Simulation summary

## hydroxylated monoclinic HfO2(-111), with 2.3 terminal OH and 2.3 bridging OH per nm², then modified (OH replaced by F: 4.6 per nm²), recoil ejection of Hf from the surface, kick along the outward normal to the Hf atom, which has 5 Hf-O and 2 Hf-F bonds to the surface and lies 1.19 Å below the highest atom, 1.31 nm² cell at 0 K, one trajectory after a recoil of 22.85 eV, the departing fragment being the kicked atoms with any ligands that hung on them, less any that have broken away
r²SCAN molecular dynamics results
Δz_frag at t = 10.35 fs: 0.51 Å
Δz_frag at t = 22.14 fs: 1.04 Å
Δz_frag at t = 35.44 fs: 1.57 Å
Δz_frag at t = 48.32 fs: 2.02 Å
Δz_frag at t = 67.9 fs: 2.54 Å
Δz_frag at t = 95.57 fs: 3.02 Å

## interstitial-type O defect near the interface of an orthorhombic Hf₀.₅Zr₀.₅O₂(100) layer on non-crystalline SiO₂, 0.4 Å into the orthorhombic Hf0.5Zr0.5O2 from interface 1, bonded to 1 Hf + 2 O at charge +2, bonded to 1 Hf + 1 Si + 1 Zr at charge -2
TASK results
remark: one site in one model; shallow levels aren't counted; the defect moves or rebonds away from this site; its depth differs with its charge
stable charge state with the Fermi level at the VBM of orthorhombic Hf₀.₅Zr₀.₅O₂: 2 e
stable charge state (EF at CBM of orthorhombic Hf₀.₅Zr₀.₅O₂): -2 e

## B4 zinc oxide, Li replacing Zn neighboring an O-site vacancy, charge 0, spin 1/2, about Cs symmetry, nucleus: Zn with 3 O at 1.94 to 1.95 Å, with the most spin, mean of 2 alike
PBEsol on HSE06 geometries results
remark: this charge is never the stable one
⁶⁷Zn electric quadrupole coupling e²qQ/h: 38.8 MHz
spin density integrated over the atom's Voronoi cell: 0.158 electrons

## Si₄O₅N₂/Si(001) interface, Si dangling bond (backed by two N and one O) with added Cl (charge 0; 2.3 Å into the amorphous Si4O5N2 from the interface; nearest its centre are Cl at 1.0 Å, Si at 1.0 Å and O at 2.0 Å) in a stack
PBEsol on HSE06 geometries results
remark: atoms' shifts narrowly missed their lab check; one small model of the interface
initial-state contribution to the defect-induced O 1s binding-energy shift ΔEB of an individual atom 3.3 Å from the defect center (algebraically lower of 2 distinct shifts at that distance): -0.15 eV
change in O 1s binding energy on introducing the defect (initial-state model, single atom, higher in value of 2 kinds of site 3.3 Å from the defect centre): -0.01 eV
initial-state contribution to the defect-induced Si 2p binding-energy shift of an atom 3.4 Å from the defect's center: -0.02 eV
initial-state contribution to the defect-induced O 1s binding-energy shift of an atom 3.4 Å from the defect's center: 0.01 eV
initial-state contribution to the defect-induced Si 2p binding-energy shift of an atom 3.5 Å from the defect's center: -0.03 eV
initial-state contribution to the defect-induced O 1s binding-energy shift of an atom 3.6 Å from the defect's center: -0.02 eV

## shorted metal/Al₀.₆₇Sc₀.₃₃N/metal structure ((0001)-oriented wurtzite film, Ru(0001) electrodes), 10 cation planes thick, ordered alloy with zigzag chains of the rarer cation, hcp Ru strained to fit the film, abrupt single-domain model, planes counted from the interface that the polarization points away from
r²SCAN+rVV10 results
remark: not checked against measurements
layer-averaged cation Bader charge (cation layer 7): 2.23 e
layer-averaged cation Bader charge (cation layer 8): 2.23 e
layer-averaged cation Bader charge (cation layer 9): 2.22 e
layer-averaged cation Bader charge (cation layer 10): 2.12 e

## O diffusion along the Σ11 (113)[1-10] symmetric tilt grain boundary in bcc Mo
r2SCAN meta-GGA results
remark: this method missed its lab check
energy of the segregated solute minus that at its most stable site in bulk Mo: -2.50 eV

## gas-phase dissociation Ti(vinyl)(NMe2)3 → Ti(vinyl)(NMe2)2 + NMe2
ωB97M-V//ωB97X-D3(BJ) results
remark: not checked against measurements
bond strength (BDE, 0 K): 3.30 eV

## reaction Hf(CH3)2Cp2* → Hf(CH3)2(Cp)* + (Cp)* on Si-terminated HfSi(210) (axes b < c < a)
optB88-vdW//rev-vdW-DF2 results
remark: this method puts whole depositions too far uphill
surface reaction energy ΔE, each adsorbate in its own cell: -1.10 eV

## a Ge dangling bond (backed by three O) near the interface of GeO2 on Ge(001), 3.7 Å into the amorphous GeO2 from interface 2, total charge 0, reaction: Ge-Cl + H2O → Ge-OH + HCl
HSE06 + transition-state theory with a kT/h prefactor results
remark: one path at one site in one model; not checked against measurements
log10 of the forward rate constant (s⁻¹) from the ZPE-corrected barrier at 125 °C: 6.2
log10 of the forward rate constant (s⁻¹) from the ZPE-corrected barrier at 400 °C: 9.2
zero-point-corrected log10 of the reverse reaction rate in s⁻¹ at 125 °C: -0.4
zero-point-corrected log10 of the reverse reaction rate in s⁻¹ at 400 °C: 5.3

## 4H-silicon carbide, Si-on-C antisite defect neighboring a Si-on-C antisite defect, 4H polytype, charge +1, spin 1/2, on the hexagonal site of C and the hexagonal site of C, about Cs symmetry, nucleus: Si with 3 C at 1.86 to 1.87 Å and 1 Si at 2.22 Å, 2.22 Å from the atom with the most spin, mean of 2 alike
r²SCAN on HSE06 geometries results
spin density integrated over the atom's Voronoi cell: 0.093 electrons

## ordered Hf₀.₅Zr₀.₅O₂ (Pc, #7), Cr replacing Hf, polar orthorhombic phase, Hf and Zr in alternate (001) planes, charge +1, spin 1/2, about C1 symmetry, nucleus: Zr with 7 O at 2.03 to 2.30 Å, 3.33 Å from the atom with the most spin
r²SCAN on HSE06 geometries results
remark: may be spin-contaminated
spin density integrated over the atom's Voronoi cell: 0.006 electrons

## β-Si3N4(0001) with 6.0 NH2 and 6.0 NH per nm², etch step (*N)2(*NH)SiH + HCl(g) → (*N)2(*NH)SiCl + H2(g) (HCl replacing H), 1.50 nm² cell
rev-vdW-DF2//r²SCAN+rVV10 results
remark: not checked against measurements; a proton is already shared or passed in the adsorbed state
energy of adsorption before reaction (negative = favourable): -1.06 eV